Simulation summary

Ba3ZrRu2O9 [P63/mmc] by r²SCAN => EFG tensor eigenvalue Vzz for Zr 1.36 ×10²¹ V/m², ηQ(Zr) 0.00, absolute value of eQV_zz/h at the zirconium nucleus 5.78 MHz, highest Zr NQR frequency 1.73 MHz, EFG tensor eigenvalue Vzz for Ru 10.6 ×10²¹ V/m², ηQ(Ru) 0.00
orthorhombic Ca₃Pt₄Ge₄ [No. 71] by r²SCAN => Pt 5d PDOS per atom integrated over occupied states 9.1, occupied Pt 5d band centre relative to EF -3.71 eV, Ge 4s PDOS per atom integrated over occupied states 1.5, occupied Ge 4s band centre relative to EF -9.15 eV, Ge 4p PDOS per atom integrated over occupied states 3.2, occupied Ge 4p band centre relative to EF -3.50 eV
C7H11CuI2N2 [C2/m] by r²SCAN+rVV10 shifted to the HSE06 gap => n(0) 1.88, electronic part of the relative permittivity (εel) 3.54, n(589 nm) 1.94, optical birefringence (λ → ∞) 0.195, double refraction for 589 nm light 0.217, direct-transition absorption onset at α = 1 × 10⁴ cm⁻¹ 3.26 eV
triclinic C₂₈H₂₈CoN₂O₁₂ [No. 2] by r²SCAN+rVV10 => Js 0.058 T
triclinic C₁₀H₁₅N₃OS [No. 2] by r²SCAN+rVV10 => EFG tensor eigenvalue Vzz for O -13.6 ×10²¹ V/m², ηQ(O) 0.57, absolute value of eQV_zz/h at the oxygen nucleus 8.42 MHz, highest O NQR frequency 2.39 MHz, EFG tensor eigenvalue Vzz for S -22.1 ×10²¹ V/m², ηQ(S) 0.77
cubic Yb₃Fe₅O₁₂ [No. 230] by r²SCAN+U => EFG tensor eigenvalue Vzz for O 2.69 ×10²¹ V/m², ηQ(O) 0.75, absolute value of eQV_zz/h at the oxygen nucleus 1.67 MHz, highest O NQR frequency 0.460 MHz
monoclinic CaFe₂Br₈ [No. 12] by r²SCAN+U+rVV10 => minimum iron–bromine bond distance d_min 2.30 Å, minimum calcium–bromine bond distance d_min 2.89 Å
orthorhombic Li₂YbNb₂O₇ [No. 44] by r²SCAN => O 2p PDOS per atom integrated over occupied states 4.9, occupied O 2p band centre relative to EF -5.28 eV
tetragonal LaYRu₂Si₂ [No. 99] by r²SCAN => unscreened Drude plasma energy 2.82 eV, smallest principal value of unscreened ħω_p 2.61 eV, lowest volume plasmon energy Ep 8.37 eV, solar absorptivity of the opaque material 51 %, visible transmittance T_vis at a film thickness of 10 nm 28 %, spectral width of the hyperbolic regime 0.00 eV
NbCo [Cmcm] by r²SCAN => largest sphere-integrated spin magnetisation 0.99 μ_B
tetragonal Cs₃CdCl₅ [No. 140] by r²SCAN+rVV10 => volume 34.4 Å^3/atom
tetragonal Ca₄PdAu₃ [No. 139] by r²SCAN => unscreened Drude plasma energy 6.02 eV, lowest volume plasmon energy Ep 10.60 eV, LSPR quality factor −ε′/ε″ (λ = 633 nm) 0.87, solar absorptivity of the opaque material 33 %, visible transmittance T_vis at a film thickness of 10 nm 43 %, spectral width of the hyperbolic regime 0.00 eV